First-principles data

DFT-PBEsol gives Fe4PtPdNi2 intermetallic in #25 a distance from Ni to its farthest first-shell neighbor of 2.594 Å.
DFT-PBE gives Fe2Co2Ni intermetallic in #12 (under 2.5 GPa) a distance from Ni to its farthest first-shell neighbor of 2.501 Å and a ΔV/V of -1.273 %.
DFT-PBE gives Co2Pt2PdNi intermetallic in #12 (under 1.5 GPa) a distance from Ni to its farthest first-shell neighbor of 2.707 Å and a ΔV/V of -0.720 %.
DFT (LDA) gives Ge2NiPt5Si2 in #8 ((001) in-plane biaxial strain of -3%) a distance from Ni to its farthest first-shell neighbor of 2.691 Å and a (001) out-of-plane strain of 3.171 %.
DFT-PBE gives Fe5Ni in Cmmm (-1.5% biaxial strain in the (001) plane) a distance from Ni to its farthest first-shell neighbor of 2.494 Å and a (001) out-of-plane strain of 1.148 %.
DFT-PBEsol gives MnFeCo2Ni4 intermetallic in #25 ((001) in-plane biaxial strain of +0.75%) a distance from Ni to its farthest first-shell neighbor of 2.486 Å and a (001) out-of-plane strain of -0.833 %.
DFT-PBEsol gives ruthenium cobalt nickel silicide (RuCo2NiSi8) in #47 a distance from Ni to its farthest first-shell neighbor of 2.348 Å.
DFT-PBE predicts that FePtPdNi in Cmmm (-0.75% biaxial strain in the (001) plane) has a distance from Ni to its farthest first-shell neighbor of 2.793 Å and a (001) out-of-plane strain of 0.666 %.
DFT-PBEsol gives AgCu3Ni2Sn2 in Pm (+1% biaxial strain in the (001) plane) a distance from Ni to its farthest first-shell neighbor of 2.901 Å and a (001) out-of-plane strain of -1.044 %.
DFT-PBE predicts that hafnium cobalt nickel silicide (Hf2CoNi2Si4) in #44 (under 3 GPa) has a distance from Ni to its farthest first-shell neighbor of 2.758 Å and a ΔV/V of -2.406 %.
DFT-PBEsol predicts that MnFe2Ni9 intermetallic in #65 ((100) in-plane biaxial strain of +3%) has a distance from Ni to its farthest first-shell neighbor of 2.592 Å and a (100) out-of-plane strain of -1.737 %.
DFT-PBEsol gives NiWMo2 intermetallic in #35 (ε_[100] = +0.8%, uniaxial) a distance from Ni to its farthest first-shell neighbor of 3.244 Å and an average strain perpendicular to the loading direction of -0.320 %.